{"compound": "the aqueous cleavage of the Si-O bond of Si(OSiH3)F2-OSiH3 (a cluster model of SiO2) by H2F3⁻", "system": "3 further explicit waters, etchant at 1 mol/L, an alternative to the lowest path found, associative path", "method": "PBE0-D3(BJ)/SMD//B3LYP-D4", "remark": "this method missed its lab check", "Gibbs free energy barrier at 25 °C (largest rise from the reactants or any preceding minimum) [kJ/mol]": 43.7}
{"compound": "hydrolytic Si–N scission mediated by aqueous H3PO4 in a Si(NH2)2(OH)-NH2 cluster representing silicon nitride", "system": "3 extra explicit H2O, [etchant] = 1 M, associative alternative to the lowest pathway found", "method": "LC-ωPBE-D3(BJ)/SMD//B3LYP-D4", "remark": "this method missed its lab check; ωB97M-V's Si-N barriers are far below those from measured etch rates", "Gibbs free energy barrier at 25 °C (largest rise from the reactants or any preceding minimum) [kJ/mol]": 39.6}
{"compound": "wet-etch step in which aqueous OH⁻ breaks the Al-O bond of the Al2O3 cluster model Al(OH)F(H2O)-OAl(OH)2(H2O)", "system": "3 additional explicit water molecules, 1 M etchant, hydrolysis", "method": "r²SCAN-D4/SMD//B3LYP-D4", "remark": "this method missed its lab check; the metal has fewer neighbors than in many solids, so may react far more easily than its film; the metal may hold too few waters; ωB97M-V's barriers on metals are below measured ones; forms with a further bridge, which can be much lower, were left out", "Gibbs free energy barrier at 25 °C (largest rise from the reactants or any preceding minimum) [kJ/mol]": 29.2, "log10 of the per-bond transition state theory rate in s⁻¹ at 25 °C in 1 M etchant": 7.7}
{"compound": "aqueous cleavage of the Si-H bond of Si-H on the dimer of a nine-atom cage cut from Si(100) and capped with H (a cluster model of silicon) by HF", "system": "adduct-free direct pathway, 1 M etchant, 3 added explicit waters", "method": "r²SCAN-D4/SMD//B3LYP-D4", "remark": "this method missed its lab check", "Gibbs free energy barrier at 25 °C (largest rise from the reactants or any preceding minimum) [kJ/mol]": 103.4, "log10 of the per-bond transition state theory rate in s⁻¹ at 25 °C in 1 M etchant": -5.3}